Calculated properties

We ran r²SCAN on Ag5Al2 (C2/c) and found that its Im ε_inter at ħω = 3 eV is 11 and its Im ε_inter at ħω = 5 eV is 3.6. We ran r²SCAN on Ru2Rh3Pt4 (C2/m, monoclinic) and found that its Im ε_inter at ħω = 3 eV is 16 and its Im ε_inter at ħω = 5 eV is 4.5. We ran r²SCAN on SrAu10Sn (Pmmm, orthorhombic) and found that its Im ε_inter at ħω = 3 eV is 9.4 and its Im ε_inter at ħω = 5 eV is 5.0. When Zr2TiAuC (P4/mmm, tetragonal) is calculated with r²SCAN, the Im ε_inter at ħω = 0.5 eV is 19, the Im ε_inter at ħω = 0.75 eV is 16, the Im ε_inter at ħω = 1 eV is 19, the Im ε_inter at ħω = 1.25 eV is 20, the Im ε_inter at ħω = 1.5 eV is 22 and the Im ε_inter at ħω = 2 eV is 18. When Sc4NSe2S (P2/m, monoclinic) is calculated with r²SCAN, the Im ε_inter at ħω = 3 eV is 4.4 and the Im ε_inter at ħω = 5 eV is 8.0. We ran r²SCAN on Mg4HfPt15 (P4/mmm, tetragonal) and found that its Im ε_inter at ħω = 0.5 eV is 72, its Im ε_inter at ħω = 0.75 eV is 48, its Im ε_inter at ħω = 1 eV is 36, its Im ε_inter at ħω = 1.25 eV is 31, its Im ε_inter at ħω = 1.5 eV is 28 and its Im ε_inter at ħω = 2 eV is 29. We ran r²SCAN on Ca2TiPt4Si3 (P-4m2, tetragonal) and found that its Im ε_inter at ħω = 3 eV is 11 and its Im ε_inter at ħω = 5 eV is 8.2. We ran r²SCAN on Zr3Zn3Al2 (Cmcm, orthorhombic) and found that its Im ε_inter at ħω = 0.5 eV is 79, its Im ε_inter at ħω = 0.75 eV is 43, its Im ε_inter at ħω = 1 eV is 36, its Im ε_inter at ħω = 1.25 eV is 33, its Im ε_inter at ħω = 1.5 eV is 25 and its Im ε_inter at ħω = 2 eV is 15. When Hf2Ni2Ir (P4/mbm) is calculated with r²SCAN, the Im ε_inter at ħω = 3 eV is 16 and the Im ε_inter at ħω = 5 eV is 12. When CaCoAgGe (P4/nmm, tetragonal) is calculated with r²SCAN, the Im ε_inter at ħω = 3 eV is 8.5 and the Im ε_inter at ħω = 5 eV is 4.4. When Ni8PtP2 (Cm, monoclinic) is calculated with r²SCAN, the Im ε_inter at ħω = 0.5 eV is 123, the Im ε_inter at ħω = 0.75 eV is 72, the Im ε_inter at ħω = 1 eV is 47, the Im ε_inter at ħω = 1.25 eV is 36, the Im ε_inter at ħω = 1.5 eV is 30 and the Im ε_inter at ħω = 2 eV is 19. When Sr3Au3In8 (Immm) is calculated with r²SCAN, the Im ε_inter at ħω = 0.5 eV is 49, the Im ε_inter at ħω = 0.75 eV is 52, the Im ε_inter at ħω = 1 eV is 44, the Im ε_inter at ħω = 1.25 eV is 34, the Im ε_inter at ħω = 1.5 eV is 25 and the Im ε_inter at ħω = 2 eV is 26.